[r2SCAN] intermetallic CaSc3Pt4 (P4/mmm): mean Ca Bader volume = 13.2 Å^3, mean Sc Bader volume = 9.9 Å^3, mean Pt Bader volume = 26.4 Å^3
[r²SCAN+rVV10] sodium lithium zinc chloride NaLiZn2Cl6 (C2/c): Zn 3d PDOS per atom integrated over occupied states = 10, Zn 3d-band center vs. VBM (occupied states) = -5.13 eV, Cl 3p PDOS per atom integrated over occupied states = 5.7, Cl 3p-band center vs. VBM (occupied states) = -1.61 eV